When the point defect C(O) in bixbyite indium sesquioxide [Ia-3] (charge +3, spin 1/2, about C1 symmetry, nucleus: In with 5 O at 2.04 to 2.33 Å, 3.8 Å from the atom with the most spin) is calculated with HSE06 (remark: this charge is never the stable one; the isotropic part lacks core polarization), the smallest-magnitude principal component of the indium-115 hyperfine interaction is 179 MHz, the intermediate-magnitude principal value of the ¹¹⁵In hyperfine tensor is 179 MHz and the ¹¹⁵In hyperfine A-tensor eigenvalue with the largest absolute value is 195 MHz.
We ran LAK on r²SCAN geometries on an O atom (bonded to 4 In at 2.11 to 2.40 Å) in a-In–Ga–Zn–O with cation ratio In:Ga:Zn = 3:2:1 (quenched sample no. 7, free of defects) (remark: such values missed their lab check; a learned potential made the glass) and found that its C_Q (e²qQ/h) of ¹⁷O is -2.60 MHz.
We ran rev-vdW-DF2//r²SCAN+rVV10 on the reaction Al(N2H4)* + N2H4(g) → Al(N2H4)2* at the added Al atom (originally bonded to 5 F) on defective α-AlF3(01-12) surface with one AlF3 added as an ad-unit (simulation cell with a 1.92 nm² cross-section parallel to the surface) (remark: not checked against measurements; a state may be metastable) and found that its reaction energy of ligand uptake is -1.80 eV.
We ran DD-r²SCAN on the point defect Sc(Ce) in ceria (cerium(IV) oxide) [Fm-3m] (net spin moment: 2 μB for charge +1, 1 μB for charge 0) (remark: the same atoms are lower as another defect; from an extrapolated curve; such values missed their lab check) and found that its E_rel (q = +1, from the q = 0 geometry) is 0.95 eV and its Huang–Rhys factor on the q = +1 potential energy surface, starting from the q = 0 structure is 28.